Simulation summary

AgCuHgSnTe4 (space group I-4), interstitial H by the study of a defect (r2SCAN, against HSE06's band edges) => defect formation energy for a midgap Fermi level, minimized over the allowed atomic chemical potentials 1.36 eV
Cu2CdSiS4 (space group Pmn21), interstitial O by the study of a defect (r2SCAN, against HSE06's band edges) => defect formation energy for a midgap Fermi level, minimized over the allowed atomic chemical potentials 3.10 eV, energy to form the interstitial from its elemental reservoir at a mid-gap Fermi level -0.70 eV
monoclinic magnesium mercury selenide (Mg2HgSe3) (space group Cc), Cu substitutional on Hg (CuHg) by the study of a defect (r2SCAN+rVV10, against HSE06's band edges, with one trapped carrier's self-interaction removed) => defect formation energy for a midgap Fermi level, minimized over the allowed atomic chemical potentials 0.34 eV
MgGaAlO4 (space group P4122), Al on Ga's site by the study of a defect (r2SCAN, against HSE06's band edges, with one trapped carrier's self-interaction removed) => defect formation energy for a midgap Fermi level, minimized over the allowed atomic chemical potentials 0.06 eV
Zn2TiO4 (space group P4322), Zn vacancy by the study of a defect (r2SCAN, against HSE06's band edges) => defect formation energy for a midgap Fermi level, minimized over the allowed atomic chemical potentials 1.02 eV
monoclinic zinc beryllium selenide (ZnBe2Se3) (space group Cc), P substitutional on Se (PSe) by the study of a defect (r2SCAN, against HSE06's band edges, with one trapped carrier's self-interaction removed) => defect formation energy for a midgap Fermi level, minimized over the allowed atomic chemical potentials 0.10 eV
tetragonal CdMgGe2As4 (space group I-4), interstitial Ni atom (Ni_{i}) by the study of a defect (r2SCAN+rVV10, against HSE06's band edges) => defect formation energy for a midgap Fermi level, minimized over the allowed atomic chemical potentials 1.92 eV, energy to form the interstitial from its elemental reservoir at a mid-gap Fermi level 1.15 eV
MgTe (space group F-43m), interstitial Zn by the study of a defect (r2SCAN+rVV10, against HSE06's band edges) => defect formation energy for a midgap Fermi level, minimized over the allowed atomic chemical potentials 1.85 eV, energy to form the interstitial from its elemental reservoir at a mid-gap Fermi level 1.85 eV
cubic perovskite SrSiO3, Ag substitutional on Sr (AgSr) by the study of a defect (r2SCAN, against HSE06's band edges, with one trapped carrier's self-interaction removed) => defect formation energy for a midgap Fermi level, minimized over the allowed atomic chemical potentials 0.83 eV
hexagonal La2O3 (space group P-3m1), interstitial Mn by the study of a defect (r2SCAN, against HSE06's band edges) => defect formation energy for a midgap Fermi level, minimized over the allowed atomic chemical potentials 1.83 eV, energy to form the interstitial from its elemental reservoir at a mid-gap Fermi level 1.83 eV
Zn2GeSiP4 (space group I-4), Fe on Si's site by the study of a defect (r2SCAN, against HSE06's band edges) => defect formation energy for a midgap Fermi level, minimized over the allowed atomic chemical potentials 1.47 eV, ΔH_f of the defect at E_F = E_VBM + E_g/2 on its energetically preferred site, in its most favorable growth limit 1.47 eV
Cu2GeO3 (space group Cc), interstitial F by the study of a defect (r2SCAN, against HSE06's band edges) => defect formation energy for a midgap Fermi level, minimized over the allowed atomic chemical potentials 0.26 eV, energy to form the interstitial from its elemental reservoir at a mid-gap Fermi level -2.50 eV